{"compound": "aqueous [AlF(H2O)4-F]⁺", "system": "reactant, before attack at the bond written as a dash", "method": "ωB97M-V/SMD//B3LYP-D4", "Wiberg bond index (WBI) for the Al-F bond to the departing group": 0.48, "intrinsic atomic orbital partial charge on the central aluminum atom [e]": 1.57, "IAO charge on the leaving F [e]": -0.70, "HOMO energy [eV]": -12.397, "ε_LUMO (orbital may be diffuse) [eV]": 0.394}
{"compound": "monoclinic ZrO2", "space_group": "P21/c", "system": "Ru on Zr's site, net spin 0 μB at charge -2 and 1 μB at charge -3", "method": "HISS", "remark": "one charge is never the lowest (negative U); this method missed its lab check", "triple acceptor level (−3/−2) above Ev [eV]": 5.87, "triple acceptor level (−3/−2) below Ec [eV]": 0.27}
{"compound": "isolated neutral Ni–Te atom pair", "system": "lowest-energy spin-unrestricted solution found", "method": "scalar-relativistic r2SCAN", "excess of α over β electrons at an interatomic distance of 1.4 Å": 2, "excess of α over β electrons at an interatomic distance of 1.5 Å": 2, "excess of α over β electrons at an interatomic distance of 1.6 Å": 2, "excess of α over β electrons at an interatomic distance of 1.8 Å": 2, "excess of α over β electrons at an interatomic distance of 2 Å": 2, "excess of α over β electrons at an interatomic distance of 2.2 Å": 2}
{"compound": "bare NiAl(110)", "system": "surface Al atom (bonded to 6 Ni and 2 Al, and to N of the adsorbate; 0.4 Å above the adsorbate-free surface's top heavy atom; one of 2 alike) beside intact adsorbed Zr(NMe2)4, coverage 1.08 per nm²", "method": "r2SCAN+rVV10", "distance from Al to its nearest bonded Ni neighbour [Å]": 2.53, "d_max(Al–Ni) [Å]": 2.84, "shortest Al–Al bond [Å]": 2.88, "largest bonded Al–Al distance [Å]": 2.91, "Al(surface)-N(adsorbate) bond distance [Å]": 1.99}
{"compound": "Si-Si oxidation in the Si(SiH3)2(OH)-SiH3 silicon cluster model by H2O2(aq)", "system": "extra explicit H2O: 3, etchant: 1 mol/L, reaction type: multistep oxidation", "method": "ωB97M-V/C-PCM//B3LYP-D4", "remark": "this method missed its lab check", "free energy of the pre-reaction complex with respect to the isolated reactants at 25 °C [kJ/mol]": 24.7, "ΔGIM relative to the sum of the isolated reactants (adduct intermediate, T = 25 °C) [kJ/mol]": 87.6, "relative Gibbs energy of TS2 at 25 °C (forming Si–O, breaking Si–Si and O–O, 3 H transfers, separated reactants = 0) [kJ/mol]": 110.0, "G(product complex) − G(separated reactants) at 25 °C [kJ/mol]": -500.8}
{"compound": "Si substituting for Ni at the coincidence interface of Si-terminated NiSi2(111) with Ti-terminated TiN(111)", "system": "substituting on the most compressed Ni site, one antisite atom per 0.88 nm², matched at 7:12 surface cells, rotated by 10.9°, TiN strained by -2.8% and -2.8%", "method": "r2SCAN", "remark": "not checked against measurements; an idealized interface, with no sites tried inside the TiN; the antisite atom relaxes over 1 Å off that site", "E_seg relative to a substitutional site in bulk NiSi2 (negative if bound) [eV]": -0.22}
{"compound": "non-crystalline In–Ga–Zn oxide with [In]:[Ga]:[Zn] = 3:1:2", "system": "O atom (neighbours Zn at 1.97 Å (which has 3 O), Zn at 1.99 Å (4 O), In at 2.18 Å (6 O), In at 2.26 Å (6 O); 3.05 Å from the defect) at an O vacancy (charge +1; the missing O was bonded to 3 In and 1 Zn; nearest metals Zn at 1.7 Å, In at 2.1 Å, In at 2.4 Å, In at 2.7 Å and In at 3.4 Å)", "method": "LAK on r2SCAN geometries", "remark": "a learned potential made the glass; it may ionize in a larger cell; this form is never the stable one in HSE06", "s-orbital spin population in the atom's PAW sphere [electrons]": 0.007, "p-projected spin density integrated over the atomic PAW sphere [electrons]": 0.049}
{"compound": "NiSi(010) surface step CH2CHC(ad) → CHCHC(ad) + H(ad) (Ni/Si-terminated, cell edges b < a < c)", "method": "RPBE//rev-vdW-DF2", "transition-state energy relative to the adsorbed reactant [eV]": 1.43}
{"compound": "freestanding HfO2 membrane with (-101) faces and 8 cation layers, derived from the monoclinic P21/c polymorph", "system": "HF adsorbed on both faces, 3 per 35 Å² on each", "method": "one-shot HSE06 on r2SCAN+rVV10 orbitals and geometries", "remark": "this method missed its lab check; sensitive to the arrangement of H; the k-mesh can miss a band edge", "mean bulk-based ionization potential (IP) of the top and bottom surfaces [eV]": 8.75}
{"compound": "SO2F⁻(g) → SOF(g) + O⁻(g)", "method": "ωB97M-V//ωB97X-D3(BJ)", "remark": "not checked against measurements", "dissociation energy D_0 [eV]": 6.01}
{"compound": "gas-phase ion-pair dissociation e⁻ + MoHF4 → MoHF3⁺ + F⁻ + e⁻", "method": "r2SCAN-D4//ωB97X-D3(BJ)", "remark": "not checked against measurements", "minimum energy thermochemically required for the reaction at 0 K [eV]": 10.15}
{"compound": "freestanding Hf0.5Zr0.5O2 membrane with (010) faces and 6 cation layers, derived from the monoclinic P21/c polymorph", "system": "layered Hf/Zr ordering, 4 adsorbed H2O per face, 27 Å² surface cell", "method": "HSE06 on r2SCAN+rVV10 geometries", "remark": "not checked against measurements; some molecules are loosely bound and turn easily; sensitive to the arrangement of H", "absolute vacuum-level difference between the two surfaces [eV]": 1.21, "ionization potential change ΔI compared with the bare slab (bulk valence band top to vacuum level, both faces averaged) [eV]": -1.93}
{"compound": "the reaction Mo(NH)(OH)* → Mo(H2O)N* on Mo/N-terminated β-Mo2N(001)", "method": "optB88-vdW//rev-vdW-DF2", "remark": "this method puts whole depositions too far uphill", "reaction energy at infinite separation of the adsorbed species [eV]": 1.51}
{"compound": "gaseous TiCl2(OMe)2⁻", "system": "doublet, anion of: dichlorodimethoxotitanium", "method": "ωB97X-D3(BJ)", "Ti–Cl interatomic distance (central atom to ligand) [Å]": 2.354, "Ti–O interatomic distance (central atom to ligand) [Å]": 1.855, "Cl–Ti–Cl interatomic angle [deg]": 107, "Cl–Ti–O valence angle [deg]": 108, "O–Ti–O interatomic angle [deg]": 119}
{"compound": "SnF4(001) surface", "system": "ligand transfer F* + BCl3 → Cl* + BFCl2, which hands Cl to a top Sn atom (originally bonded to 6 F), A = 1.65 nm² per surface cell", "method": "transition-state theory on RPBE//r2SCAN+rVV10", "remark": "r2SCAN+rVV10 missed its lab check on barriers", "log10 of the rate per empty site in s⁻¹ for gas-phase reactant at 1 Torr crossing the barrier at 150 °C": -15.1, "log10 of the rate per empty site in s⁻¹ for gas-phase reactant at 1 Torr crossing the barrier at 250 °C": -12.1, "log10 of the rate per empty site in s⁻¹ for gas-phase reactant at 1 Torr crossing the barrier at 350 °C": -10.1}
{"compound": "reaction Si(CH3)(OC(CH3)(CHC(CH3)(O)))* → acac* + SiCH3* on Mo(110)", "system": "acac: acetylacetonate", "method": "rev-vdW-DF2", "remark": "not checked against measurements", "reaction energy at infinite separation of the adsorbed species [eV]": -0.76}
{"compound": "gas-phase DEA channel AlH(OH)2 + e⁻ → AlH(OH) + OH⁻", "method": "B2GP-PLYP-D3(BJ)//ωB97X-D3(BJ)", "remark": "not checked against measurements", "minimum energy thermochemically required for the reaction at 0 K [eV]": 3.78}
{"compound": "wurtzite AlN doped with 8.33% Sc on the cation sites", "system": "fully relaxed, single Al44Sc4N48 SQS", "method": "r2SCAN+rVV10", "ε11^S (static, ⊥ c)": 8.18, "εzz (static, z ∥ c) at constant strain": 9.98}
{"compound": "hydrogenated a-SiCN containing 21 atom % H (Si46N32C26H28 supercell)", "system": "reaction Si-H + HF → Si-F + H2 of one molecule with one Si-H bond, at one 1.49 Å bond picked as typical, with the attacked Si bonded to H at 1.49, N at 1.81, C at 1.94 and C at 2.13 Å, and the leaving H to 1 Si, before the molecule comes", "method": "r2SCAN+rVV10", "remark": "the glass is a bond-switching model", "partial charge of the attacked silicon from Bader analysis [e]": 2.63, "Bader charge of the leaving hydrogen [e]": -0.67}
{"compound": "SiH2(ad) → SiH(ad) + H(ad) on Co/Si-terminated CoSi(100) precovered with 12.8 × 10¹⁴ Si atoms/cm²", "system": "lateral cell area: 1.17 nm²", "method": "harmonic transition-state theory on optB88-vdW//rev-vdW-DF2", "remark": "the same calculation in rev-vdW-DF2 missed its lab check on clean surfaces' barriers; the surface itself rearranges", "log10 kf(200 °C) in s⁻¹": 4.2, "log10 kf(300 °C) in s⁻¹": 5.8, "log10 kf(400 °C) in s⁻¹": 6.8}
{"compound": "gaseous Ir(OMe)⁺", "system": "quartet, cation of: methoxoiridium", "method": "ωB97M-V//ωB97X-D3(BJ)", "remark": "the doublet is spin-contaminated, so the true gap may differ much", "ΔE_elec (doublet − quartet) [eV]": 0.24}
{"compound": "cubic RuSi", "space_group": "Pm-3m, cubic", "system": "B bound to the Ru vacancy, B coordinated by 2 Si and 4 Ru, host Si displaced from the lattice sites", "method": "RPBE on rescaled r2SCAN geometries", "remark": "not checked against measurements", "interstitial B–vacancy binding energy without zero-point correction (positive = attractive) [eV]": 0.64, "energy released when the vacancy captures an interstitial B atom (positive if exothermic, with r²SCAN zero-point correction) [eV]": 0.65}
{"compound": "amorphous In2O3", "system": "In atom (neighbours O at 2.04, 2.06, 2.12, 2.19 and 2.43 Å; nearest metal In at 3.13 Å; 2.64 Å from the defect) at an O vacancy (charge +2; the missing O was bonded to 4 In; nearest metals In at 2.5 Å, In at 2.6 Å, In at 2.6 Å, In at 2.8 Å and In at 3.3 Å)", "method": "HSE06 ΔSCF on r2SCAN geometries", "remark": "not checked against measurements; a learned potential made the glass; without the cell's charged background, about 0.2 eV higher per unit of positive charge", "ΔEB(In 3d) with respect to the pristine-film In average [eV]": 0.47}
{"compound": "rutile SnO2", "space_group": "P42/mnm, tetragonal", "system": "substitutional gold impurity at the tin site (AuSn)", "method": "HSE06", "nearest-neighbour distance dNN of Au (neighbour: O), charge +1 [Å]": 2.00, "displacement of Au from the lattice site in charge state +1 [Å]": 0.00, "nearest-neighbour distance dNN of Au (neighbour: O), charge 0 [Å]": 2.01, "displacement of Au from the lattice site in charge state 0 [Å]": 0.00, "nearest-neighbour distance dNN of Au (neighbour: O), charge -1 [Å]": 2.13, "displacement of Au from the lattice site in charge state -1 [Å]": 0.00}